Simulation summary

BEEF-vdW predicts that spinel CdCr2Se4 (Fd-3m, cubic) has an energy of formation of -0.6 eV/atom. rVV10 predicts that L21 Rh2CuSn has an energy of formation of -0.3 eV/atom.